GGA-PBE gives a (100) slab of ordered Na0.5Li0.5C [Imm2, #44] (slab thickness = 6.1 Å) an IP of 5.02 eV.

GGA-PBE gives a (100) slab of ordered SrZr0.5Ti0.5O3 [I4/m, #87] (slab thickness = 5.7 Å) an IP of 5.38 eV.